First-principles data

r2SCAN+rVV10 run on porous OSG (SiCOH) with CH3/Si = 2/3 (Si₂₇C₁₈O₄₅H₅₄ cell), one He atom, at one supercell's bottleneck, with a closest He–H contact of 3.22 Å and its centre 3.19 Å from the nearest atom of the empty host (remark: not checked against measurements; the glass is a bond-switching model) finished: ETS − E_gas for permeation (TS: highest point of the easiest path through the glass, gas: free-gas reference state) = -0.01 eV, bottleneck energy of the easiest diffusion path through the glass, relative to the most stable site = 0.02 eV, ZPE correction to the activation energy of permeation = 0.01 eV
PBE0-D3(BJ) on r2SCAN+rVV10 geometries run on organosilicate glass (SiCOH) with one methyl group to three Si (modelled as Si30C10O55H30), one H2O molecule, at one cell's bottleneck, centred 0.85 Å from the nearest atom of the undisturbed glass, closest contact H to O 1.95 Å (remark: not checked against measurements; the glass is a bond-switching model; a lower path may be missing) finished: ETS − E_gas for permeation (TS: highest point of the easiest path through the glass, gas: free-gas reference state) = 0.12 eV, bottleneck energy of the easiest diffusion path through the glass, relative to the most stable site = 0.57 eV
r2SCAN+rVV10 run on amorphous SiO2, one HCl molecule (remark: not checked against measurements; a learned potential made the glass) finished: activation energy for permeation, from the gas phase to the top of the easiest path through the glass (median of 5 cells) = 1.21 eV, ZPE-corrected permeation barrier (highest point on the lowest-barrier path through the glass, relative to the free gas, median of 5 cells) = 1.28 eV, 5-cell median of the bottleneck energy on the easiest diffusion path through the glass, relative to the most stable site = 1.68 eV, activation energy for diffusion with ZPE correction (peak of the most favourable route through the glass, measured from the lowest-energy site, median across 5 cells) = 1.70 eV
PBE0-D3(BJ) on r2SCAN+rVV10 geometries run on borophosphosilicate glass (BPSG) with 3 B and 2 P atoms per 14 Si atoms (Si₂₈B₆P₄O₇₅ cell), one Ar atom, at one cell's bottleneck, in a ring of 5 Si, 3 B, 2 P and 10 O atoms, centred 1.95 Å from the nearest atom of the undisturbed glass, closest contact Ar to B 2.56 Å (remark: not checked against measurements; the glass is a bond-switching model) finished: ETS − E_gas for permeation (TS: highest point of the easiest path through the glass, gas: free-gas reference state) = 1.21 eV, bottleneck energy of the easiest diffusion path through the glass, relative to the most stable site = 1.38 eV
r2SCAN+rVV10 run on glassy Al₂O₃, one Ar atom (remark: not checked against measurements; a learned potential made the glass; in some cells the gas only turns or shifts at the saddle, or a lower path may be missing) finished: activation energy for permeation, from the gas phase to the top of the easiest path through the glass (median of 5 cells) = 4.88 eV, ZPE-corrected permeation barrier (highest point on the lowest-barrier path through the glass, relative to the free gas, median of 5 cells) = 4.92 eV
PBE0-D3(BJ) on r2SCAN+rVV10 geometries run on amorphous hydrogenated silicon nitride (SiN:H) with 20 atomic percent hydrogen (simulation cell Si₄₄N₆₂H₂₆), one N2 molecule, in the ring of 6 Si and 6 N atoms forming one cell's bottleneck, centred 1.07 Å from the nearest atom of the undisturbed network, closest approach 2.14 Å (N to H) (remark: not checked against measurements; the glass is a bond-switching model; for the intact gas, which may also react with the glass) finished: ETS − E_gas for permeation (TS: highest point of the easiest path through the glass, gas: free-gas reference state) = 3.54 eV, bottleneck energy of the easiest diffusion path through the glass, relative to the most stable site = 3.93 eV
r2SCAN+rVV10 run on amorphous SiCN:H with a hydrogen content of 21 at.% (simulation cell Si₄₆N₃₂C₂₆H₂₈), one CO molecule, at the bottleneck window of one cell, a ring made up of 9 Si, 4 C and 5 N, centered 1.4 Å from the nearest atom of the guest-free glass, shortest contact r(O···H) = 1.93 Å (remark: not checked against measurements; the glass is a bond-switching model; for the intact gas, which may also react with the glass) finished: ETS − E_gas for permeation (TS: highest point of the easiest path through the glass, gas: free-gas reference state) = 2.09 eV, bottleneck energy of the easiest diffusion path through the glass, relative to the most stable site = 1.99 eV, ZPE correction to the activation energy of permeation = 0.06 eV
PBE0-D3(BJ) on r2SCAN+rVV10 geometries run on OSG (SiCOH) with a Si-CH₂-Si to Si-O-Si ratio of 1:3 (Si₃₂C₁₆O₄₈H₃₂ cell), one N2 molecule, at the bottleneck window of one cell, a ring made up of 12 Si, 3 C and 9 O, centered 1.72 Å from the nearest atom of the guest-free glass, shortest contact r(N···H) = 2.23 Å (remark: not checked against measurements; the glass is a bond-switching model) finished: ETS − E_gas for permeation (TS: highest point of the easiest path through the glass, gas: free-gas reference state) = 0.24 eV, bottleneck energy of the easiest diffusion path through the glass, relative to the most stable site = 0.51 eV
r2SCAN on r2SCAN+rVV10 geometries run on P-doped silica glass (PSG, atomic P/Si = 1/8, Si₃₂P₄O₇₄ supercell), one Cl2 molecule (remark: not checked against measurements; the glass is a bond-switching model; in some cells what the saddle joins is unconfirmed, or the top is approximate, as no saddle converged, or the gas only turns or shifts at the saddle) finished: activation energy for permeation, from the gas phase to the top of the easiest path through the glass (median of 5 cells) = 1.94 eV, 5-cell median of the bottleneck energy on the easiest diffusion path through the glass, relative to the most stable site = 1.65 eV
rev-vdW-DF2 on r2SCAN+rVV10 geometries run on a-C:H with 36 at.% H (modeled as C₉₆H₅₄), one triplet O2 molecule, at the bottleneck of a single glass model, 17-ring of C atoms, centered 1.63 Å from the nearest atom of the undeformed glass, closest gas–glass pair O–H at 1.96 Å (remark: not checked against measurements; the glass is a bond-switching model; the search can miss sites where the gas takes an electron or reacts; a lower path may be missing) finished: ETS − E_gas for permeation (TS: highest point of the easiest path through the glass, gas: free-gas reference state) = 1.33 eV, bottleneck energy of the easiest diffusion path through the glass, relative to the most stable site = 1.56 eV
PBE0-D3(BJ) on r2SCAN+rVV10 geometries run on amorphous Si4O5N2, one NO molecule, at one cell's bottleneck, in a ring of 8 Si, 3 N and 5 O atoms, centred 1.97 Å from the nearest atom of the undisturbed glass, closest contact O to O 2.41 Å (remark: not checked against measurements; a learned potential made the glass; the search can miss sites where the gas takes an electron or reacts) finished: ETS − E_gas for permeation (TS: highest point of the easiest path through the glass, gas: free-gas reference state) = 0.83 eV